Calculated properties

Formula	Space group	Case	Functional	Remark	Result
Li3MgGeP3	Cc	bands: hse06, direction: fastest, kelvin: 300, field: 100, length: 50	ensemble Monte Carlo (on r2SCAN's valleys corrected by HSE06)	-	electron peak velocity v$_{peak}$ 0.83 10⁷ cm/s; field required for 90% of maximum electron velocity 200 kV/cm; relative decrease in electron velocity between the peak-velocity field and twice that field 14 %; electron v$_{d}$ (100 kV/cm) 0.54 10⁷ cm/s; electron ⟨E⟩ at 100 kV/cm 0.053 eV; transient electron drift velocity averaged over the initial 50 nm at 100 kV/cm 0.52 10⁷ cm/s
tetragonal LiBO$_{2}$	-	bands: hse06, direction: fastest, kelvin: 300, field: 100, length: 50	ensemble Monte Carlo (on r2SCAN's valleys corrected by HSE06)	-	electron peak velocity v$_{peak}$ 2.30 10⁷ cm/s; field required for 90% of maximum electron velocity 860 kV/cm; electron peak-velocity field 1200 kV/cm; relative decrease in electron velocity between the peak-velocity field and twice that field 26 %; electron v$_{d}$ (100 kV/cm) 1.03 10⁷ cm/s; electron ⟨E⟩ at 100 kV/cm 0.057 eV
CuPt-ordered In$_{0.5}$Ga$_{0.5}$P	R3m, #160	bands: hse06, direction: fastest, kelvin: 300, field: 20, length: 50	ensemble Monte Carlo (on r2SCAN's valleys corrected by HSE06)	-	electron peak velocity v$_{peak}$ 2.21 10⁷ cm/s; field required for 90% of maximum electron velocity 11 kV/cm; electron peak-velocity field 16 kV/cm; relative decrease in electron velocity between the peak-velocity field and twice that field 26 %; electron v$_{d}$ (20 kV/cm) 2.10 10⁷ cm/s; electron ⟨E⟩ at 20 kV/cm 0.263 eV
hexagonal Ga$_{3}$AsP$_{2}$	P6$_{3}$mc, #186	bands: hse06, direction: fastest, kelvin: 300, field: 100, length: 50	ensemble Monte Carlo (on r2SCAN's valleys corrected by HSE06)	-	electron peak velocity v$_{peak}$ 1.01 10⁷ cm/s; field required for 90% of maximum electron velocity 61 kV/cm; relative decrease in electron velocity between the peak-velocity field and twice that field 10 %; electron v$_{d}$ (100 kV/cm) 1.01 10⁷ cm/s; electron ⟨E⟩ at 100 kV/cm 0.178 eV; transient electron drift velocity averaged over the initial 50 nm at 100 kV/cm 1.14 10⁷ cm/s
rhombohedral MgInAlS$_{4}$	R3m, #160	bands: hse06, direction: fastest, kelvin: 300, field: 100, length: 50	ensemble Monte Carlo (on r2SCAN's valleys corrected by HSE06)	-	electron peak velocity v$_{peak}$ 1.63 10⁷ cm/s; field required for 90% of maximum electron velocity 100 kV/cm; electron peak-velocity field 140 kV/cm; relative decrease in electron velocity between the peak-velocity field and twice that field 24 %; electron v$_{d}$ (100 kV/cm) 1.43 10⁷ cm/s; electron ⟨E⟩ at 100 kV/cm 0.112 eV
rhombohedral Ag$_{3}$In$_{4}$AsS$_{6}$	R3, #146	bands: hse06, direction: fastest, kelvin: 300, field: 100, length: 50	ensemble Monte Carlo (on r2SCAN's valleys corrected by HSE06)	-	electron peak velocity v$_{peak}$ 2.05 10⁷ cm/s; field required for 90% of maximum electron velocity 23 kV/cm; transient electron drift velocity averaged over the initial 50 nm at 100 kV/cm 3.40 10⁷ cm/s; Monte Carlo electron mobility along the field 1100 cm²/(V s)
tetragonal MgBeSi$_{2}$As$_{4}$	I$\bar{4}$, #82	bands: hse06, direction: fastest, kelvin: 300, field: 100, length: 50, height: 0.01	ensemble Monte Carlo (on r2SCAN's valleys corrected by HSE06, with an input set by hand)	with an input chosen by hand	electron peak velocity v$_{peak}$ 0.76 10⁷ cm/s; field required for 90% of maximum electron velocity 61 kV/cm; relative decrease in electron velocity between the peak-velocity field and twice that field 4 %; electron v$_{d}$ (100 kV/cm) 0.75 10⁷ cm/s; electron ⟨E⟩ at 100 kV/cm 0.128 eV; transient electron drift velocity averaged over the initial 50 nm at 100 kV/cm 0.79 10⁷ cm/s
zinc-blende AlP	F-43m	bands: hse06, direction: fastest, kelvin: 300, field: 100, length: 50	ensemble Monte Carlo (on r2SCAN's valleys corrected by HSE06)	-	electron peak velocity v$_{peak}$ 1.59 10⁷ cm/s; field required for 90% of maximum electron velocity 69 kV/cm; relative decrease in electron velocity between the peak-velocity field and twice that field 15 %; electron v$_{d}$ (100 kV/cm) 1.57 10⁷ cm/s; electron ⟨E⟩ at 100 kV/cm 0.173 eV; transient electron drift velocity averaged over the initial 50 nm at 100 kV/cm 1.57 10⁷ cm/s
triclinic AgHgZnInSeS$_{3}$	P1, #1	bands: hse06, direction: fastest, kelvin: 300, field: 100, length: 50	ensemble Monte Carlo (on r2SCAN's valleys corrected by HSE06)	-	electron peak velocity v$_{peak}$ 1.93 10⁷ cm/s; field required for 90% of maximum electron velocity 24 kV/cm; electron peak-velocity field 32 kV/cm; relative decrease in electron velocity between the peak-velocity field and twice that field 30 %; electron v$_{d}$ (100 kV/cm) 0.99 10⁷ cm/s; electron ⟨E⟩ at 100 kV/cm 1.068 eV
monoclinic InGaSe$_{3}$	Cc, #9	bands: hse06, direction: fastest, kelvin: 300, field: 100, length: 50, height: 1.2	ensemble Monte Carlo (on r2SCAN's valleys corrected by HSE06, with an input set by hand)	with an input chosen by hand	electron peak velocity v$_{peak}$ 1.57 10⁷ cm/s; field required for 90% of maximum electron velocity 24 kV/cm; electron peak-velocity field 31 kV/cm; relative decrease in electron velocity between the peak-velocity field and twice that field 31 %; electron v$_{d}$ (100 kV/cm) 0.82 10⁷ cm/s; electron ⟨E⟩ at 100 kV/cm 1.039 eV
hexagonal LiBeP	P6$_{3}$mc, #186	bands: hse06, direction: fastest, kelvin: 300, field: 100, length: 50, deformation: 0.5	ensemble Monte Carlo (on r2SCAN's valleys corrected by HSE06, with an input set by hand)	with an input chosen by hand	electron peak velocity v$_{peak}$ 1.55 10⁷ cm/s; field required for 90% of maximum electron velocity 140 kV/cm; relative decrease in electron velocity between the peak-velocity field and twice that field 16 %; electron v$_{d}$ (100 kV/cm) 1.25 10⁷ cm/s; electron ⟨E⟩ at 100 kV/cm 0.074 eV; transient electron drift velocity averaged over the initial 50 nm at 100 kV/cm 1.20 10⁷ cm/s
trigonal LiYZnAs$_{2}$	P3m1, #156	bands: hse06, direction: fastest, kelvin: 300, field: 100, length: 50	ensemble Monte Carlo (on r2SCAN's valleys corrected by HSE06)	-	electron peak velocity v$_{peak}$ 0.76 10⁷ cm/s; field required for 90% of maximum electron velocity 87 kV/cm; electron v$_{d}$ (100 kV/cm) 0.73 10⁷ cm/s; electron ⟨E⟩ at 100 kV/cm 0.126 eV; transient electron drift velocity averaged over the initial 50 nm at 100 kV/cm 0.75 10⁷ cm/s; Monte Carlo electron mobility along the field 120 cm²/(V s)
trigonal Li$_{5}$MgZnAs$_{3}$	P3m1, #156	bands: r2scan, direction: fastest, kelvin: 300, field: 100, length: 50	Monte Carlo on r2SCAN's valleys	-	electron peak velocity v$_{peak}$ 1.13 10⁷ cm/s; field required for 90% of maximum electron velocity 96 kV/cm; relative decrease in electron velocity between the peak-velocity field and twice that field 17 %; electron v$_{d}$ (100 kV/cm) 1.04 10⁷ cm/s; electron ⟨E⟩ at 100 kV/cm 0.114 eV; transient electron drift velocity averaged over the initial 50 nm at 100 kV/cm 1.01 10⁷ cm/s
1T-GeS$_{2}$	-	bands: hse06, direction: fastest, kelvin: 300, field: 100, length: 50	ensemble Monte Carlo (on r2SCAN's valleys corrected by HSE06)	-	electron peak velocity v$_{peak}$ 1.22 10⁷ cm/s; field required for 90% of maximum electron velocity 140 kV/cm; relative decrease in electron velocity between the peak-velocity field and twice that field 13 %; electron v$_{d}$ (100 kV/cm) 0.93 10⁷ cm/s; electron ⟨E⟩ at 100 kV/cm 0.071 eV; transient electron drift velocity averaged over the initial 50 nm at 100 kV/cm 0.89 10⁷ cm/s
orthorhombic Li$_{2}$GeSe$_{3}$	Cmc2$_{1}$, #36	bands: hse06, direction: fastest, kelvin: 300, field: 100, length: 50	ensemble Monte Carlo (on r2SCAN's valleys corrected by HSE06)	with couplings borrowed from higher states	electron peak velocity v$_{peak}$ 0.50 10⁷ cm/s; field required for 90% of maximum electron velocity 300 kV/cm; relative decrease in electron velocity between the peak-velocity field and twice that field 9 %; electron v$_{d}$ (100 kV/cm) 0.25 10⁷ cm/s; electron ⟨E⟩ at 100 kV/cm 0.050 eV; transient electron drift velocity averaged over the initial 50 nm at 100 kV/cm 0.25 10⁷ cm/s
Hg3Zn3Se2S4	P-4m2	bands: hse06, direction: fastest, kelvin: 300, field: 100, length: 50	ensemble Monte Carlo (on r2SCAN's valleys corrected by HSE06)	-	electron peak velocity v$_{peak}$ 1.91 10⁷ cm/s; field required for 90% of maximum electron velocity 26 kV/cm; electron peak-velocity field 33 kV/cm; relative decrease in electron velocity between the peak-velocity field and twice that field 29 %; electron v$_{d}$ (100 kV/cm) 1.08 10⁷ cm/s; electron ⟨E⟩ at 100 kV/cm 1.182 eV
monoclinic Zn$_{3}$Be$_{2}$S$_{5}$	Cm, #8	bands: hse06, direction: fastest, kelvin: 300, field: 100, length: 50	ensemble Monte Carlo (on r2SCAN's valleys corrected by HSE06)	-	electron peak velocity v$_{peak}$ 1.60 10⁷ cm/s; field required for 90% of maximum electron velocity 120 kV/cm; relative decrease in electron velocity between the peak-velocity field and twice that field 16 %; electron v$_{d}$ (100 kV/cm) 1.33 10⁷ cm/s; electron ⟨E⟩ at 100 kV/cm 0.085 eV; transient electron drift velocity averaged over the initial 50 nm at 100 kV/cm 1.27 10⁷ cm/s